[r²SCAN] Sr2HfTiO6 [Amm2]: electron effective mass m* = 1.91 m₀
[GGA-PBE] Nb3Ru6Co2Ni [Pmm2, no. 25], under 8 GPa: lattice parameter a = 3.786 Å, unit-cell edge length b = 3.807 Å, cell parameter along the c axis = 11.23 Å, calculated density = 10.89 g/cm^3, average nearest-neighbor distance = 2.640 Å, minimum first-shell distance around Ru = 2.603 Å